First-principles data

Crystal, Space group, Theory, Elastic shear modulus [GPa], Elastic modulus [GPa]
V19S36, P1, r2SCAN meta-GGA, 30, 71
rhombohedral Sr₃As₂O₆, R3̄m, r2SCAN meta-GGA, 35, 91